Calculations on Sb2TeS2 [Pnma] with r2SCAN+rVV10 yield a shallow-acceptor binding energy (hydrogenic effective-mass model) of 5.8 meV, a hydrogenic acceptor radius of 24.7 angstrom, a shallow-donor binding energy in the hydrogenic effective-mass approximation of 2.1 meV, an effective Bohr radius of a hydrogenic donor of 67.2 angstrom and an ε_static (point-charge screening) of 53.1.